First-principles data

AlI3Cl6 in C2/c, (301) surface by r²SCAN+rVV10 → surface energy σ 0.17 J/m2
Y4Sb3Se in R-3m by r2SCAN → heat of formation -1.56 eV atom⁻¹